DFT results

Crystal  System  Functional  Remark  Dielectric constant κ normal to the layers, averaged over the field range ±1 MV/cm  Field-induced out-of-plane polarization at 1 MV/cm [μC cm⁻²]  Energy stored per unit volume at 1 MV/cm along the layer normal [J/cm³]
periodic stack of TiO2 and GeO2 (100) layers sharing one rutile lattice  repeated bilayer of 1 and 3 cation planes, free of stress, P2/m structure, ideal rutile basis, constant-strain monodomain values at 0 K  DFT-LDA  the same calculation in r2SCAN+rVV10 missed its lab check; undoped rutile TiO2 comes out much too soft  18.9  1.58  0.79